When Ca2Sr2SO3 (Imm2) is calculated with DFT (PBEsol) (remark: doubtful: the cell and its end members may not have kept one structure), the mixing energy relative to SrCaO2 and SrCaS2 in the I41/amd structure is 162.8 meV/atom.
When CaSrSO (I41md) is calculated with DFT (PBEsol) (remark: doubtful: the cell and its end members may not have kept one structure), the mixing energy relative to SrCaO2 and SrCaS2 in the I41/amd structure is 138.7 meV/atom.
We ran r2SCAN meta-GGA on Sr2Ca2S3O (Imm2) (remark: doubtful: the cell and its end members may not have kept one structure) and found that its mixing energy relative to SrCaO2 and SrCaS2 in the I41/amd structure is 117.8 meV/atom.